Calculated properties

With HSE06 on r2SCAN geometries, we obtain for an O atom (bonded to 2 In and 2 Zn; 3.10 Å from the defect) at an O vacancy holding one H (charge -1; as H on metal; the missing O was bonded to 2 In and 2 Zn; nearest metals Zn at 1.9 Å, In at 2.1 Å, Zn at 2.7 Å, In at 3.0 Å and Ga at 3.2 Å) in amorphous In-Ga-Zn oxide (In:Ga:Zn = 1:1:2) (remark: such values missed their lab check; a learned potential made the glass; metals trap two of the electrons, and in HSE06 such forms are almost never as stable as charge +1; the sign means little, as η is near 1) a ¹⁷O QCC (C_Q) of 1.87 MHz.

Calculations on the Va_Ti defect in anatase (TiO2) (μ_tot(q = -1) = 1 μB, μ_tot(q = -2) = 0 μB, q = -1 in a metastable atomic configuration) with DD-r2SCAN (remark: one charge is never the lowest (negative U); the host also self-traps holes; such values missed their lab check) yield a vertical photoluminescence energy for hole capture at charge -2 of 0.31 eV and a vertical photoionisation energy for hole release from charge state -1 of 3.88 eV.

With HSE06-D3(BJ)//r2SCAN+rVV10, we obtain for the etch step (*O)2SiF2 + HF(g) + NH3(g) → (*O)SiF3 + *OH + NH3(g) (HF breaking the Si-O back bond, with NH3 as the proton's relay; once the site has reacted with 1 HF) on hydroxylated α-quartz SiO2(10-10) with 7.6 vicinal silanols nm⁻² (simulation cell of 1.31 nm²) (remark: not checked against measurements; a proton is already shared or passed in the adsorbed state) a total binding energy of the two coadsorbed reactants relative to the free molecules and surface (negative if bound) of -1.65 eV.

Calculations on the step AlCl3* → AlCl2* + Cl* on EtCp-precovered NiAl(110) (Al/Ni termination, 3.0 EtCp nm⁻²) (in-plane cell area 1.64 nm²) with r2SCAN+rVV10//rev-vdW-DF2 (remark: the same calculation in rev-vdW-DF2 missed its lab check on clean surfaces' barriers) yield an activation energy (E_a) relative to the adsorbed reactant state of 0.61 eV.

Calculations on an O atom (bonded to 1 In, 1 Ga and 1 Zn; 3.42 Å from the defect) at interstitial H (charge -1; as a hydroxyl; nearest metals Ga at 2.4 Å, Zn at 2.4 Å, In at 2.5 Å, In at 2.8 Å and Ga at 3.3 Å) in a-InGaZnO4 (cooling rate 3 K/ps) with HSE06 on r2SCAN geometries (remark: such values missed their lab check; a learned potential made the glass; it may ionize in a larger cell; metals trap two of the electrons, and in HSE06 such forms are almost never as stable as charge +1; includes a lasting rearrangement of the glass) yield a ¹⁷O QCC (C_Q) of 5.36 MHz.

With DD-PBE0 on HSE06 geometries, we obtain for Hf on Al's site next to a vacancy of Al in alpha-Al2O3 (space group R-3c) (charge -3, spin 1/2, about C1 symmetry, nucleus: Al with 6 O at 1.86 to 1.95 Å, part of the defect, 3.58 Å from the atom with the most spin) (remark: the sign means little, as η is near 1) a ²⁷Al C_Q of 5.19 MHz.

Calculations on H interstitial in amorphous In-Si-O (In:Si = 5:1) (sample #6, 155 atoms) with HISS + transition-state theory with r2SCAN prefactors (remark: a learned potential made the glass; the activation energy is too high, to judge by measurements on In-Ga-Zn oxides) yield a log D (base 10, D in cm²/s) for the +1 charge state at 100 °C of -23.9, a log D (base 10, D in cm²/s) for the +1 charge state at 200 °C of -19.4, a log D (base 10, D in cm²/s) for the +1 charge state at 300 °C of -16.3 and a log D (base 10, D in cm²/s) for the +1 charge state at 400 °C of -14.1.

Calculations on Sn in place of one Ru atom 2.1 Å below the Al/Ru-terminated RuAl(110) surface with rev-vdW-DF2 yield a z(Sn) − z(top atoms of clean surface) of -1.99 Å, a displacement Δr of Sn from its nominal lattice site of 0.12 Å, a nearest Sn–Ru separation of 2.72 Å, a nearest Sn–Al separation of 2.74 Å, a Bader charge of the tin atom of -0.19 e and a maximum displacement of the host atoms of 0.44 Å.

With harmonic transition-state theory on optB88-vdW//rev-vdW-DF2, we obtain for the reaction SiCl4* → SiCl3* + Cl* on Ni-terminated δ-Ni2Si(100) (axes b < a < c) precovered with 13.4 Si per nm² (1.05 nm² cell) (remark: the same calculation in rev-vdW-DF2 missed its lab check on clean surfaces' barriers; the saddle is mainly another motion than the bond's breaking) a log10 k_f(200 °C) in s⁻¹ of 6.3, a log10 k_f(300 °C) in s⁻¹ of 7.3, a log10 k_f(400 °C) in s⁻¹ of 8.0 and a log10 γ at 300 °C, γ = reaction probability per gas-surface collision of -3.9.

Calculations on BAs (F-43m) with Ge on 3.12% of the B sites (1.1×10²¹ cm⁻³) (periodic array of neutral dopants, at the undoped r2SCAN lattice, no spin-orbit coupling) with HSE06 on r2SCAN geometries (remark: this method missed its lab check) yield an optical mass m_opt of the unperturbed host bands filled to the same electron concentration of 0.368 m_0 and an unscreened ħω_p (undoped host, rigid bands, same electron concentration) of 2.07 eV.

With hybrid DFT (HSE06), we obtain for a nearest-neighbor B_Mg–Na_Mg pair in MgO (space group Fm-3m) (charge +1, spin 1/2, about C1 symmetry, nucleus: O with 6 Mg at 2.10 to 2.17 Å, 2.68 Å from the atom with the most spin) a p-orbital spin population in the atom's PAW sphere of 0.117 electrons.

With RPBE on rescaled r2SCAN geometries, we obtain for a freestanding [111]-oriented nanowire, 0.44 nm in diameter, of OsSi (space group Pm-3m) (6 atoms/cell, cell formula Os3Si3) (remark: this method missed its lab check on elements' work functions) a workfunction ϕ of 4.45 eV.

Calculations on a freestanding (001)-oriented ZrO2 thin film 6 cation layers thick, cut from the ferroelectric orthorhombic Pca2_1 phase (polar axis ∥ c, per 1×2 cell of 53 Å²: 2 OH⁻ on the positive face, 2 H⁺ on the negative face, 1 Zn-for-Zr substitutions, 1 O vacancy, with Zn in the surface cation layer at the negative end of the polarization) with one-shot HSE06 on r2SCAN+rVV10 orbitals and geometries (remark: the same calculation in r2SCAN+rVV10 missed its lab check; the doped film is only metastable with the dopants in the middle; includes a rearrangement of a face with the dopants in the middle) yield a segregation energy from the film center, negative if favorable of -0.720 eV per Zn.

Calculations on the P_i defect in Al (space group Fm-3m) (lowest-energy site, P coordinated by 6 Al, host Al pushed off lattice sites, relative to P2 gas) with r2SCAN+rVV10 on rescaled r2SCAN geometries (remark: not checked against measurements) yield a solution energy E_sol excluding zero-point energy of 1.51 eV and a solution energy with zero-point vibrational energy (ZPVE) evaluated at the r2SCAN level of 1.54 eV.

Calculations on an ordered monolayer of the phosphonic acid C11H25O4P (R-PO(OH)2 → RPO3H* + ½ H2, R = 11-hydroxyundecyl) on bare (110)-oriented tantalum surface (grafting density 4.35 molecules/nm², 1 per simulation cell) with rev-vdW-DF2 (remark: this kind of calculation missed its lab check; such tilts were far too large) yield a chain tilt with respect to the substrate normal of 38 deg.

Calculations on B bound to the Si vacancy in TaSi2 (space group P6222) with RPBE on rescaled r2SCAN geometries (remark: not checked against measurements) yield a log10 of the vacancy-to-host-atom ratio at which half of the boron is trapped at 100 °C of -29.3, a log10 of the vacancy-to-host-atom ratio at which half of the boron is trapped at 400 °C of -16.8 and a log10 of the vacancy-to-host-atom ratio at which half of the boron is trapped at 800 °C of -11.1.

Calculations on the aqueous-phase conversion of [Y(SO4)(H2O)7]⁺ to [Y(SO4)(OH)(H2O)6] with release of H⁺ (ligand, in any protonation state: sulfate) with ωB97M-V/C-PCM//B3LYP-D4 with no outer waters and a literature proton hydration energy (remark: the same calculation in ωB97M-V/SMD missed its lab check) yield a pKa value at 25 °C of 4.7.

With RPBE//r2SCAN+rVV10, we obtain for the reaction SiH2I2 → SiH2I* + I* (dissociative adsorption) on bare TiN(100) (1.16 nm² cell) (remark: r2SCAN+rVV10 missed its lab check on barriers; a barrierless path may exist; its electronic state is in doubt) an activation energy from the adsorbed state of 0.19 eV, a transition-state energy relative to the separated reactants of -0.91 eV and a ΔE‡_rev of 0.05 eV.

With DD-PBE0 on HSE06 geometries, we obtain for Ga on Zr's site next to Sc on Zr's site in monoclinic ZrO2 (space group P21/c) (charge -1, spin 1/2, about C1 symmetry, nucleus: Zr with 7 O at 2.05 to 2.29 Å, 4.75 Å from the atom with the most spin) (remark: this charge is never the stable one; the isotropic part is numerically unsure by about 3 MHz; the isotropic part lacks core polarization) an isotropic component of the ⁹¹Zr hyperfine tensor of -0.64 MHz.

With RPBE, we obtain for Ge on the Al site at the (101)[010] symmetric tilt grain boundary in θ-CuAl2 (one solute per 0.92 nm² of boundary area) (remark: not checked against measurements; a lower structure of the clean boundary exists) a segregation energy at the most stable site, relative to a substitutional site in bulk CuAl2 (negative = favorable segregation) of -0.01 eV.

With r2SCAN ΔSCF on r2SCAN+rVV10 geometries, we obtain for a surface O atom (bonded to Zn, and to Sn of the adsorbate; 0.5 Å above the adsorbate-free surface's top heavy atom) beside the adsorbed product of the step O-H* + SnBr4 → O-SnBr3* + HBr on hydroxylated wurtzite ZnO(0001), with 5.6 bridging OH per nm² (coverage 0.92 per nm²) (remark: its lab check passed, but had no case like this; the slab has an unscreened polarization field; the product may have lower forms) a core-hole screening contribution to the O 1s BE shift relative to the substrate signal of -0.09 eV.

Calculations on the recoil ejection of HfF from the surface of hydroxylated monoclinic HfO2(-111) (2.3 terminal and 2.3 bridging OH per nm²) with OH replaced by F at 4.6 per nm² (collective outward surface-normal recoil of 19.54 eV on HfF with its co-shared ligands, 5 Hf-O, 1 Hf-F and 1 F-Hf substrate bonds, Hf 1.19 Å below the highest atom, 1.31 nm² cell, 0 K, one trajectory, ejecta = kicked atoms and ligands that came along, less those that separated) with r2SCAN molecular dynamics (remark: may be off, as the trajectory didn't conserve energy well) yield a kinetic energy associated with the fragment's normal velocity at 13.5 fs of 17.09 eV, a kinetic energy associated with the fragment's normal velocity at 24.76 fs of 13.98 eV, a kinetic energy associated with the fragment's normal velocity at 39.91 fs of 10.31 eV, a kinetic energy associated with the fragment's normal velocity at 57.35 fs of 6.91 eV, a kinetic energy associated with the fragment's normal velocity at 78.63 fs of 3.70 eV and a kinetic energy associated with the fragment's normal velocity at 112.2 fs of 2.34 eV.

Calculations on Ca on Ga's site next to Mn on Ga's site in wurtzite GaN (space group P63mc) (charge 0, spin 3/2, about Cs symmetry, nucleus: Ga with 4 N at 1.94 to 2.03 Å, 3.15 Å from the atom with the most spin) with DD-PBE0 on HSE06 geometries yield a ⁶⁹Ga quadrupolar coupling constant C_Q of 19.8 MHz and a site spin magnetisation (Voronoi-cell integration) of 0.005 electrons.

Calculations on wurtzite AlN with Mg on 8.33% of the cation sites and Hf on 8.33% of the cation sites ((0001) film at -2% biaxial strain, one quasi-random Al40Mg4Hf4N48 cell, uniform polarization reversal through the layered hexagonal structure) with DFT (PBEsol) (remark: not checked against measurements) yield a ferroelectric switching barrier of 439.9 meV per formula unit, an E_reversed − E_initial (dopants fixed in place) of 6.1 meV per formula unit and a P_sp (half the switching charge along c) of 134.4 μC/cm².